First-principles data

Compound	Space group	Case	Functional	Remark	Result
(111)-oriented bixbyite In2O3 with a hydroxylated surface (bridging OH: 3.4 nm⁻²)	-	band of the In-O stretch of OH bonded to Hf and In (mixed with the symmetric In-O stretch of OH bonded to three In; one mode per cell) at the reacting site after the step O-H* + HfCl4 → O-HfCl3* + HCl, cell area 1.8 nm²	r2SCAN+rVV10	the product may have lower forms	mean length of the stretching bonds 2.178 Å; Cartesian force constant between the bond's two atoms (along the bond) 5.6 eV/Å²
aqueous [Ce(H3SiO4)2(OH)(H2O)4]	-	distorted capped trigonal prismatic, doublet, ligand bound by 2 O, protonated at O ×6; ligand, in any protonation state: silicate	B3LYP-D4/C-PCM with no outer waters	-	shortest bond length from Ce to the ligand's O 2.328 Å; longest bond length from Ce to the ligand's O 2.337 Å; bond length from Ce to hydroxide 2.344 Å; shortest bond length from Ce to water 2.663 Å; longest bond length from Ce to water 2.709 Å
ZnS	P63mc	wurtzite structure, in tension along [0001], other stresses relaxed	DFT-r2SCAN	-	transverse strain (perpendicular to the load and to [2-1-10], at 13.3% tensile strain) -1.9 %; transverse strain (perpendicular to the load and to [2-1-10], at 15% tensile strain) -1.7 %
gas-phase abstraction Pt(MeCp)(CH3)3 + O → Pt(cyclo[C(CH2)CHCHCHCH])(CH3)3 + OH	-	-	ωB97X-D3(BJ)	-	C-H distance (reacting bond in the first reactant) 1.10 Å; C-H Mayer bond order (reacting bond in the first reactant) 0.95; Hirshfeld charge on the Pt in the first reactant 0.49 e; Hirshfeld charge on the C at the reaction site in the first reactant -0.11 e